Simulation summary

Co-Pt-Cu-Ni compound Co$_2$Pt$_6$Cu$_5$Ni$_3$ [C2] by DFT (r2SCAN) → formation energy from the elements -0.09 eV per atom
Zn$_2$SiGeP$_3$Sb [P1] by PET-OMat-S (machine-learned potential) → formation energy from the elements -0.16 eV per atom
Zr$_3$MoHf$_2$Ta$_2$C$_4$N$_4$ [C2/m] by DFT (r2SCAN) → formation energy from the elements -1.25 eV per atom
magnesium tantalum nitride (Mg$_2$TaN$_3$) [C2/c] by DFT (r2SCAN) → formation energy from the elements -1.32 eV per atom